DD-PBE0 run on Cl_O in amorphous In-Ga-Zn-O (In:Ga:Zn = 1:2:1), at an O site originally bonded to Zn at 1.93 Å, Zn at 1.94 Å, Zn at 2.01 Å, Ga at 2.02 Å (remark: a learned potential made the glass; not checked against measurements; one site in one model) finished: Ec − ε(+/−) = -0.75 eV